H2S on Ir(111) bearing a (2×2) quarter layer of O at fcc sites (undissociated, 0.98 molecules/nm²) was studied in rev-vdW-DF2 (remark: not checked against measurements), where its adsorption energy (negative if bound) equals -1.34 eV. adsorbed SiCl4 on the silicon-terminated (210) surface of HfSi (indexed with b < c < a) was studied in rev-vdW-DF2 (remark: this method missed its lab check), where its adsorption energy (negative if bound) equals -0.64 eV and its formation energy (against HCl(g), SiH4(g) and H2(g)) equals -3.80 eV. Within r2SCAN+rVV10, ZrCl4 adsorbed on the clean anatase TiO2(101) surface (undissociated, 0.86 molecules/nm²) (remark: not checked against measurements) is found to have an adsorption energy (negative if bound) of -2.67 eV. Br2 adsorbate on non-crystalline HfO2 with an areal density of 6.7 OH groups per nm² (undissociated, 0.84 molecules/nm²) was studied in ωB97M-V//r2SCAN+rVV10 (remark: not checked against measurements; one small patch, and a learned potential made the glass), where its adsorption energy (negative if bound) equals -0.58 eV. Within HSE06-D3//r2SCAN+rVV10, MeOH adsorbed on bare Si(100), with buckled dimers (p(2×2)) (coverage 0.85 per nm², intact) (remark: the same calculation in r2SCAN+rVV10 missed its lab check) is found to have an adsorption energy (negative if bound) of -1.16 eV. atomic N adsorbate on non-crystalline SiO2 with 4.1 OH per nm² (0.69 adsorbates per nm²) was studied in RPBE-D3//r2SCAN+rVV10 (remark: the same calculation in r2SCAN+rVV10 missed its lab check; one small patch, and a learned potential made the glass; the surface is metastable, as it has a lower form; a bond of the surface opens), where its adsorption energy (negative if bound) equals -1.44 eV and its adsorption energy (against half a free N2 molecule) equals 3.62 eV. acetic acid adsorbed on hydroxylated α-Al2O3(0001), with 15.3 bridging OH per nm² (undissociated, 0.73 molecules/nm²) was studied in RPBE-D3//r2SCAN+rVV10 (remark: not checked against measurements), where its adsorption energy (negative if bound) equals -0.93 eV. W(CH3)6 adsorbed on W(110) was studied in rev-vdW-DF2 (remark: this method missed its lab check), where its adsorption energy (negative if bound) equals -0.84 eV and its formation energy (against W(s), CH4(g) and H2(g)) equals 6.40 eV. Within r2SCAN+rVV10//rev-vdW-DF2, NH3 adsorbed on the Co/Si-terminated CoSi2(110) surface (remark: the same calculation in rev-vdW-DF2 missed its lab check) is found to have an adsorption energy (negative if bound) of -1.14 eV. SiCl2F2 on Si-terminated RhSi(011) (MnP prototype, axes b < a < c) was studied in optB88-vdW//rev-vdW-DF2 (remark: the same calculation in rev-vdW-DF2 missed its lab check), where its adsorption energy (negative if bound) equals -0.48 eV and its formation energy (against HF(g), SiH4(g), HCl(g) and H2(g)) equals -4.77 eV. Ru(EtCp)2 adsorbed on Ru(0001) precovered with 1.3 (EtCp) per nm² (slab area 1.59 × 10⁻¹⁴ cm² per cell) was studied in RPBE//rev-vdW-DF2 (remark: the same calculation in rev-vdW-DF2 missed its lab check on clean surfaces), where its adsorption energy (negative if bound) equals 1.10 eV and its change in adsorption energy from the clean surface (positive if weaker) equals 0.52 eV. Within optB88-vdW//rev-vdW-DF2, MoOI3_ads on molybdenum (321) (remark: the same calculation in rev-vdW-DF2 missed its lab check; a pose with a barely broken bond is lower; some starts fell apart, so it may be short-lived) is found to have an adsorption energy (negative if bound) of -7.34 eV and a formation energy (against Mo(s), HI(g), H2O(g) and H2(g)) of -8.41 eV. Within rev-vdW-DF2, PH3 adsorbed on the Ni/Si-terminated NiSi(111) surface (remark: this method missed its lab check) is found to have an adsorption energy (negative if bound) of -0.82 eV. TiBr4/TiN(100), clean surface (undissociated, 0.86 molecules/nm²) was studied in vdW-DF2 (remark: the same calculation in r2SCAN+rVV10 missed its lab check), where its adsorption energy (negative if bound) equals -3.08 eV. Within r2SCAN+rVV10, HCl adsorbed on fluorinated bixbyite Y2O3(111) with 9.3 F per nm² (undissociated, 0.52 molecules/nm²) (remark: not checked against measurements; one of several forms of this termination; at best metastable, as a reacted form is lower in r2SCAN+rVV10; a bond of the surface opens) is found to have an adsorption energy (negative if bound) of -0.58 eV. RuO4 adsorbed on Al-terminated RuAl(100) precovered with 2.8 CH3 per nm² (1.07 nm² cell) was studied in rev-vdW-DF2 (remark: this method missed its lab check on clean surfaces; the surface itself rearranges), where its adsorption energy (negative if bound) equals -7.76 eV and its change in adsorption energy from the clean surface (positive if weaker) equals 0.11 eV. Within RPBE-D3//r2SCAN+rVV10, TiCl4 adsorbate on a substrate-free WS2 monolayer (undissociated, 0.72 molecules/nm²) (remark: not checked against measurements) is found to have an adsorption energy (negative if bound) of -0.50 eV. Within ωB97M-V//r2SCAN+rVV10, RuCpEt(CO)2 adsorbed on bare Cu2O(111) (undissociated, 0.81 molecules/nm²) (remark: not checked against measurements; the surface is metastable, as it has a lower form) is found to have an adsorption energy (negative if bound) of -1.21 eV. HCOOH adsorbed on bare MgO(100) (coverage 0.71 per nm², intact) was studied in ωB97M-V//r2SCAN+rVV10 (remark: at best metastable, as a reacted form is lower in r2SCAN+rVV10), where its adsorption energy (negative if bound) equals -0.55 eV. SiMe3(NHSiMe3) adsorbed on bare Rh(111) (undissociated, 1.01 molecules/nm²) was studied in rev-vdW-DF2 (remark: the same calculation in r2SCAN+rVV10 missed its lab check; at best metastable, as a reacted form is lower in r2SCAN+rVV10), where its adsorption energy (negative if bound) equals -0.84 eV. adsorbed WCl6 on the hydroxylated (-111) surface of monoclinic ZrO2, with 4.5 bridging OH groups per nm² (undissociated, 0.75 molecules/nm²) was studied in r2SCAN+rVV10 (remark: not checked against measurements; at best metastable, as a reacted form is lower in r2SCAN+rVV10; a bond of the surface opens), where its adsorption energy (negative if bound) equals -1.55 eV. SiMe3Cl adsorbed on a free monolayer of WSe2 (coverage 0.66 per nm², intact) was studied in rev-vdW-DF2//r2SCAN+rVV10 (remark: not checked against measurements), where its adsorption energy (negative if bound) equals -0.36 eV. CF2 adsorbed on bare Ge(100), with buckled dimers (p(2×2)) (coverage 0.78 per nm², intact) was studied in RPBE-D3//r2SCAN+rVV10 (remark: the same calculation in r2SCAN+rVV10 missed its lab check), where its adsorption energy (negative if bound) equals -1.32 eV.